DFT results

We ran mTASK on γ-PdCl2 (P21/c) and found that its calculated smallest valence-to-conduction band gap at the same k-point is 1.452 eV. When the YInSnBr6(11-20) surface (P312) (14.8-Å-thick slab) is calculated with hybrid DFT (HSE06), the calculated smallest valence-to-conduction band gap at the same k-point is 3.513 eV. When a (001) film of BaCaSn (~10 Å thick, outermost Ba replaced by Sr) is calculated with hybrid DFT (HSE06), the calculated smallest valence-to-conduction band gap at the same k-point is 0.734 eV. When the HgZn4S2Te3(11-20) surface (R3m) (8.3-Å-thick slab) is calculated with hybrid DFT (HSE06), the calculated smallest valence-to-conduction band gap at the same k-point is 2.186 eV. When TlAu3O6 (C2/m) is calculated with DFT (LDA), the calculated smallest valence-to-conduction band gap at the same k-point is 1.384 eV. We ran HSE06+D3(BJ) on a sheet of Sn3Ge2S5Se5 (Cm) (1L) and found that its calculated smallest valence-to-conduction band gap at the same k-point is 1.208 eV. When RbAuCdS2 (Pcca) is calculated with hybrid DFT (HSE06), the calculated smallest valence-to-conduction band gap at the same k-point is 3.359 eV. We ran HISS on the MgHg2Te3(010) surface (Cc) (6.9-Å-thick slab) and found that its calculated smallest valence-to-conduction band gap at the same k-point is 2.138 eV. We ran TM on a sheet of HfSn3S4Se4 (Cm) (1L) and found that its calculated smallest valence-to-conduction band gap at the same k-point is 0.764 eV. We ran hybrid DFT (HSE06) on the BaHfAs2(11-20) surface (R-3m) (8.0-Å-thick slab) and found that its calculated smallest valence-to-conduction band gap at the same k-point is 0.784 eV. We ran DFT-PBEsol on the LuBiO3(100) surface (Pnma) (12.2-Å-thick slab) and found that its calculated smallest valence-to-conduction band gap at the same k-point is 2.482 eV. When the (11-20) surface of KCuCl2 (R-3m) (9.7 Å film) is calculated with hybrid DFT (HSE06), the calculated smallest valence-to-conduction band gap at the same k-point is 4.807 eV. We ran mTASK on a sheet of HgB2C8N8 (P-3m1) (2-layer) and found that its calculated smallest valence-to-conduction band gap at the same k-point is 5.719 eV. We ran hybrid DFT (HSE06) on the Cd2ZnSeTe2(010) surface (Cmc2_1) (7.6-Å-thick slab) and found that its calculated smallest valence-to-conduction band gap at the same k-point is 2.264 eV. We ran hybrid DFT (HSE06) on BiGaO3 (Pnma) and found that its calculated smallest valence-to-conduction band gap at the same k-point is 4.355 eV. When Na2PtS2 (Immm) is calculated with DFT (LDA), the calculated smallest valence-to-conduction band gap at the same k-point is 1.330 eV.